DFT results

[r2SCAN meta-GGA] tetragonal Ca2MoO4 [I4/mmm, #139]: ΔEf = -2.72 eV atom⁻¹
[DFT-LDA] orthorhombic IrZr [Pmma, #51] (remark: doubtful: it includes the strain energy of another functional's geometry): ΔEf = -0.81 eV atom⁻¹
[r2SCAN+D3(BJ)] W3TaS2Se4Te2 [P3m1], P3m1 order with 4% unlike pairs: ΔEf = -0.60 eV atom⁻¹
[MACE-MPA-0 (machine-learned potential)] Cs2KVCl6 [Fm-3m]: ΔEf = -1.84 eV atom⁻¹